Simulation summary

GAM predicts that TiSi3C4 (P3m1) has an ε(0) of 14.4.
r2SCAN predicts that AlGa2ZnBa (I-4m2) (+1% [001] uniaxial strain) has an atomic volume of 22.2 A^3/atom.